Computed values

compound & symmetry & system & functional & result \\
\hline
orthorhombic Ga1 Ge1 N3 Zn1 & Pna2$_1$, #33 & - & r²SCAN & lattice thermal conductivity in its best direction at 300 K by the Boltzmann equation in r2SCAN 78.03 W/(m K) \\
MnF4 & I41md & - & r²SCAN+U & bulk modulus 51 GPa \\
monoclinic ordered CdSe$_{1.5}$S$_{0.5}$ & Pm, #6 & - & perturbation theory (r²SCAN) & electronic permittivity, as AMSET was given it 8.3 \\
rhombohedral bismuth indium selenide (BiInSe$_3$) & R3m, #160 & (11$\bar{2}$0) surface & r²SCAN+rVV10 & surface energy 0.57 J/m2 \\